r2SCAN+rVV10 run on isolated slab with 8 metal-atom layers built from bulk P42/nmc Hf0.5Zr0.5O2 in the (001) orientation, indices based on a 3.6 × 3.6 × 5.2 Å unit cell, alternating Hf/Zr layers, 2 substitution(s) of 2 F for one O per 26 Å² on each side (remark: not checked against measurements; the film left that phase as it relaxed, and what it became depends on the search) finished: deviation of the cation interplanar spacing d_1,2 from its bulk value (planes indexed from the surface, averaged over the two film surfaces) = -1.2 %, deviation of the cation interplanar spacing d_2,3 from its bulk value (planes indexed from the surface, averaged over the two film surfaces) = -2.1 %, deviation of the cation interplanar spacing d_3,4 from its bulk value (planes indexed from the surface, averaged over the two film surfaces) = -1.9 %, deviation of the cation interplanar spacing d_4,5 from its bulk value (planes indexed from the surface, averaged over the two film surfaces) = -2.0 %